Calculations on the etch step (*O)2(*S)SiF + HF(g) → (*O)(*S)SiF2 + *OH (HF breaking the Si-O back bond; S in place of one of the site's O neighbours) on hydroxylated α-cristobalite SiO₂(101) with 4.9 single silanols per nm² (in-plane supercell area: 1.63 nm2) with r2SCAN+rVV10 yield a Bader charge of the reacting O at the TS of -1.59 e, a Bader charge of the reacting Si at the TS of 3.25 e, a Bader charge of the reacting F at the TS of -0.80 e and a Bader charge of the reacting H at the TS of 0.68 e.